Simulation summary

Crystal  Symmetry  Case  Theory  Result
ZnAlAsSe  R3m  -  r²SCAN+rVV10  hydrogenic donor binding energy 21.2 meV; effective Bohr radius of a hydrogenic donor 34.5 Å; static relative permittivity ε$_{r}$ screening a point charge 9.8
Ga$_{31}$O$_{45}$(BO$_{3}$)  P1  (101)-oriented surface  r2SCAN  surface energy σ 1.32 J/m²
Ti$_{2}$MnOs  Fm$\bar{3}$m  (111)-oriented surface  r2SCAN  surface energy σ 2.32 J/m²
Ag5Ga  P-62m  -  r²SCAN+rVV10  heat of formation 0.00 eV/atom
SrHf$_{4}$N$_{5}$  I4/m  -  r2SCAN  bulk modulus 230 GPa
Mn3FeGe2  Ibam  no spin  r²SCAN+rVV10  density ρ 8.47 g/cm^3; cohesive energy 3.53 eV/atom; total density of states (TDOS) at E$_{F}$ 1.097 per eV per atom
LaPtAl$_{4}$  Cmcm  -  r²SCAN+rVV10  heat of formation -0.78 eV/atom
Y3Pt5Cu2  P4/mbm  (201) surface  r2SCAN  work function Φ 3.64 eV